First-principles data

crystal & case & theory & remark & result \\
\hline
a-SiOCN containing 11 at.% H (Si$_{40}$O$_{40}$N$_{18}$C$_{10}$H$_{14}$ cell) & reaction Si-N + H2 → Si-H + H-N of one molecule with one Si-N bond, for a single 1.75 Å bond selected for a low-lying final state, target Si attached to 2 O and 2 N, leaving N 3-fold coordinated by Si at 125° and 126° to the bond & r²SCAN+rVV10 & the glass is a bond-switching model & zero-point energy correction to the pre-reaction complex energy (relative to the free gas and the empty glass) 0.03 eV; zero-point vibrational energy (ZPVE) correction to the saddle-point energy relative to the free molecule and the gas-free glass 0.12 eV; zero-point contribution to the energy of reaction (referenced to the isolated molecule and pristine glass) 0.26 eV \\
hydrogenated amorphous silicon carbonitride (a-SiCN:H, 39 at.% H, Si$_{36}$N$_{22}$C$_{28}$H$_{54}$ cell) & reaction Si-C + H2S → Si-SH + H-C of one molecule with one Si-C bond, at one 1.89 Å bond picked for a low transition state and for a low product, with the attacked Si bonded to 1 H, 1 N and 2 C, and the leaving C to 1 H and 3 Si at angles of 90°, 110° and 146° to the bond & r²SCAN+rVV10 & the glass is a bond-switching model & zero-point energy correction to the pre-reaction complex energy (relative to the free gas and the empty glass) 0.04 eV; zero-point contribution to the energy of reaction (referenced to the isolated molecule and pristine glass) 0.14 eV \\
organosilicate glass (SiCOH) with two methyl groups to three Si (modelled as Si27C18O45H54) & reaction Si-CH3 + HF → Si-F + CH4 of one molecule with one Si-CH3 bond, at one 1.84 Å bond picked for a low product, with the attacked Si bonded to 3 O and 1 C, and the leaving C to 3 H and 1 Si at angles of 107°, 112° and 113° to the bond & r²SCAN+rVV10 & the glass is a bond-switching model & zero-point energy correction to the pre-reaction complex energy (relative to the free gas and the empty glass) 0.08 eV; zero-point vibrational energy (ZPVE) correction to the saddle-point energy relative to the free molecule and the gas-free glass -0.02 eV; change in zero-point energy on reaction, from the free gas and the empty glass to the reacted glass and the free by-product 0.02 eV \\
Si$_{28}$B$_{6}$P$_{4}$O$_{75}$ model of BPSG with three B and two P for every 14 Si & reaction B-O + HF → B-F + H-O of one molecule with one B-O bond, for one 1.36 Å B–O bond chosen for a low-energy transition state, attacked B bonded to 3 O, leaving O bonded to 1 B and 1 Si with a bond angle of 139° & r²SCAN+rVV10 & the glass is a bond-switching model & zero-point energy correction to the pre-reaction complex energy (relative to the free gas and the empty glass) 0.08 eV \\
silicon-rich hydrogenated amorphous silicon nitride (SiN:H) with 13% H (modelled as Si52N56H16) & reaction Si-H + H2O → Si-OH + H2 of one molecule with one Si-H bond, at one 1.49 Å bond picked for a low transition state and for a low product, with the attacked Si bonded to 2 H and 2 N, and the leaving H to 1 Si & r²SCAN+rVV10 & the glass is a bond-switching model & zero-point energy correction to the pre-reaction complex energy (relative to the free gas and the empty glass) 0.09 eV; zero-point vibrational energy (ZPVE) correction to the saddle-point energy relative to the free molecule and the gas-free glass -0.07 eV; change in zero-point energy on reaction, from the free gas and the empty glass to the reacted glass and the free by-product -0.14 eV \\
organosilicate glass (SiCOH) with one methyl group to each Si (modelled as Si22C22O33H66) & reaction Si-O + H2O → Si-OH + H-O of one molecule with one Si-O bond, at one 1.65 Å bond picked for a low transition state and for a low product, with the attacked Si bonded to 3 O and 1 C, and the leaving O to 2 Si at an angle of 128° to the bond & r²SCAN+rVV10 & the glass is a bond-switching model & zero-point energy correction to the pre-reaction complex energy (relative to the free gas and the empty glass) 0.09 eV; zero-point vibrational energy (ZPVE) correction to the saddle-point energy relative to the free molecule and the gas-free glass 0.00 eV; zero-point contribution to the energy of reaction (referenced to the isolated molecule and pristine glass) 0.10 eV \\
amorphous-phase Al$_{2}$O$_{3}$ & reaction Al-O + H2S → Al-SH + H-O of one molecule with one Al-O bond, representative scissile bond of 1.82 Å, attacked Al center 5-fold coordinated by O, departing O 3-fold by Al, angled 118° and 132° from that bond & r²SCAN+rVV10 & a learned potential made the glass; other bonds change too; includes a lasting rearrangement of the glass & zero-point energy correction to the pre-reaction complex energy (relative to the free gas and the empty glass) 0.19 eV \\
phosphosilicate glass (PSG) with P:Si = 1:8 (Si$_{32}$P$_{4}$O$_{74}$ model) & reaction P-O + HCl → P-Cl + H-O of one molecule with one P-O bond, local environment of one typical 1.56 Å bond: 4 O around the attacked P, 1 P and 1 Si around the departing O, with a 144° bond angle at the latter & r²SCAN+rVV10 & the glass is a bond-switching model & zero-point energy correction to the pre-reaction complex energy (relative to the free gas and the empty glass) 0.06 eV; zero-point contribution to the energy of reaction (referenced to the isolated molecule and pristine glass) 0.14 eV \\